Computed values

A neutral As vacancy in alpha-BaZn2As2 (Pnma) (site 4c at 0.48 0.25 0.66, As-rich) was studied in DFT (r2SCAN), where its unrelaxed formation energy equals 3.38 eV. Within r2SCAN+rVV10, Pb(AsF6)2 (No. 115) is found to have a layer electron affinity of 4.20 eV, a layer thickness between outermost nuclei of 7.43 Å, a layer strain when freed of -0.5 %, a layer spacing in the crystal of 7.56 Å and a shortest contact between layers of 2.91 Å. Within DFT (r2SCAN), the Ta–vacancy pair moving on the Ir sublattice in fcc iridium is found to have a migration barrier (in all three dimensions) of 2.62 eV, a top of the highest hop in which the guest moves of 2.39 eV, an activation energy of diffusion of 4.33 eV, a vacancy formation energy of 1.58 eV and a solute-vacancy binding energy (positive if they attract) of -0.13 eV. Within r2SCAN+rVV10, the (101) surface of C16H20CoN14S2 (P-1) (ending in S over H, half a plane of H4N2, 2 C, C2HN and H) is found to have an outer atoms move out from slab middle (S) of -1.47 Å.